{"formula": "amorphous InGaZnO4 (cooled at 3 K/ps)", "case": "O atom (of a hydroxyl; neighbours Zn at 1.96 Å (which has 4 O), In at 2.17 Å (6 O); H at 0.983 Å; 0.98 Å from the defect) at interstitial H (charge +1; as a hydroxyl; nearest metals Zn at 2.3 Å, Ga at 2.4 Å, In at 2.5 Å, In at 2.8 Å and Zn at 3.0 Å)", "xc": "LAK on r2SCAN geometries", "remark": "such values missed their lab check; a learned potential made the glass; includes a lasting rearrangement of the glass", "quadrupole coupling C_Q of ¹⁷O [MHz]": -5.38, "field-gradient asymmetry η": 0.42}